Task: estimate the DFT (r2SCAN) result for chalcopyrite silver thiogallate.
Answer: single-crystal elastic constant C11 90.4 GPa, single-crystal elastic constant C12 60.6 GPa, single-crystal elastic constant C13 59.8 GPa, single-crystal elastic constant C33 79.4 GPa, single-crystal elastic constant C44 23.8 GPa and single-crystal elastic constant C66 33.0 GPa
In experiments on it, the C11 is 87.9 GPa (chalcopyrite, Brillouin scattering), the C12 is 58.4 GPa (chalcopyrite, Brillouin scattering), the C13 is 59.2 GPa (tetragonal, single crystal, 298 K), the C33 is 75.8 GPa (tetragonal, single crystal, 298 K), the C44 is 24.1 GPa (tetragonal, single crystal, 298 K) and the C66 is 30.8 GPa (chalcopyrite, Brillouin scattering).

Task: estimate the r2SCAN+rVV10 and r2SCAN result for ordered Mg0.5Cd0.5Te0.75Se0.25 (C2).
Answer: single-crystal elastic constant C44 19.7 GPa, single-crystal elastic constant C55 12.2 GPa, single-crystal elastic constant C66 19.9 GPa, single-crystal elastic constant C15 -5.8 GPa, single-crystal elastic constant C25 -0.1 GPa and single-crystal elastic constant C35 5.5 GPa